Calculated properties

We ran HSE06-D3//r²SCAN+rVV10 on Al(NEt2)3 adsorbed on α-cristobalite SiO2(101) with 4.9 single silanols per nm² (coverage 0.61 per nm², intact) (remark: the same calculation in r2SCAN+rVV10 missed its lab check; counts from the monomer, though the vapour can be largely dimers; at best metastable, as a reacted form is lower in r2SCAN+rVV10) and found that its energy of adsorption, negative when adsorption is favorable is -1.53 eV.